{"formula": "Y4Fe2CoIn16", "sg": "P4/mmm", "xc": "PBE", "formation energy per atom [eV/atom]": -0.23}
{"formula": "Pb3Ge5", "sg": "C222", "xc": "MS2", "remark": "doubtful: it includes the strain energy of another functional's geometry", "formation energy per atom [eV/atom]": 0.20}
{"formula": "WTiS2Te2", "sg": "P3m1", "xc": "PBE+D3(BJ)", "formation energy per atom [eV/atom]": -0.70}
{"formula": "Nb12Pt2AgAl", "sg": "P2/m", "xc": "MACE-MPA-0 (machine-learned potential)", "formation energy per atom [eV/atom]": -0.23}
{"formula": "Ba2PbZrO6", "sg": "P4/mmm", "xc": "MACE-MPA-0 (machine-learned potential)", "formation energy per atom [eV/atom]": -2.61}
{"formula": "FeCo2Pd5", "sg": "Pm", "xc": "MACE-MPA-0 (machine-learned potential)", "formation energy per atom [eV/atom]": 0.00}
{"formula": "NiSn3P4", "sg": "I-42m", "xc": "PBEsol", "formation energy per atom [eV/atom]": -0.11}
{"formula": "ordered Sn1.5Ge0.5C", "sg": "P3m1", "xc": "r²SCAN", "formation energy per atom [eV/atom]": 0.67}
{"formula": "AlSb", "sg": "I-4m2", "xc": "PBE", "remark": "doubtful: it includes the strain energy of another functional's geometry", "formation energy per atom [eV/atom]": 0.07, "expt.": "AlSb (cubic, F-43m): formation enthalpy -50.2 kJ/mol (298 K)"}
{"formula": "YVCoAu", "sg": "Amm2", "xc": "SevenNet-0 (machine-learned potential)", "formation energy per atom [eV/atom]": -0.04}
{"formula": "NaLi2S3", "sg": "Amm2", "xc": "LDA", "formation energy per atom [eV/atom]": -1.04}
{"formula": "Ca5OS4", "sg": "I4/mmm", "xc": "SevenNet-l3i5 (machine-learned potential)", "formation energy per atom [eV/atom]": -2.22}
{"formula": "ordered Hf0.75Zr0.25O2", "sg": "P1", "xc": "PBE", "formation energy per atom [eV/atom]": -3.51}
{"formula": "Cd4ZnHgSe2Te4", "sg": "P3m1", "xc": "PBEsol", "formation energy per atom [eV/atom]": -0.37}
{"formula": "LiMg2Pt", "sg": "Fm-3m", "xc": "PET-OMAD-S (machine-learned potential)", "formation energy per atom [eV/atom]": -0.60}
{"formula": "NaScPd6O8", "sg": "Pm-3", "xc": "WC", "remark": "doubtful: it includes the strain energy of another functional's geometry", "formation energy per atom [eV/atom]": -1.09}
{"formula": "InGa2Sb3", "sg": "P3m1", "xc": "PBEsol", "formation energy per atom [eV/atom]": -0.07}
{"formula": "Co2OS", "sg": "P-4m2", "case": "spins ferromagnetic", "xc": "PBE", "formation energy per atom [eV/atom]": -0.41}
{"formula": "SnCO4", "sg": "C2/m", "xc": "SevenNet-0 (machine-learned potential)", "formation energy per atom [eV/atom]": -1.13}
{"formula": "Mg5Hg2O7", "sg": "R-3m", "xc": "optB88-vdW", "remark": "doubtful: it includes the strain energy of another functional's geometry", "formation energy per atom [eV/atom]": -2.30}
{"formula": "ordered W0.5Mo0.5S2", "sg": "P-3m1", "xc": "PET-OMat-S (machine-learned potential)", "remark": "doubtful: it includes the strain energy of another functional's geometry", "formation energy per atom [eV/atom]": -0.84}
{"formula": "Sn4ZnO5", "sg": "R-3m", "xc": "PBEsol", "formation energy per atom [eV/atom]": -0.95}
{"formula": "ordered HfSe0.5Te1.5", "sg": "P3m1", "xc": "optB88-vdW", "remark": "doubtful: it includes the strain energy of another functional's geometry", "formation energy per atom [eV/atom]": -0.82}
{"formula": "GaBAsSb", "sg": "P3m1", "xc": "rSCAN", "remark": "doubtful: it includes the strain energy of another functional's geometry", "formation energy per atom [eV/atom]": 0.24}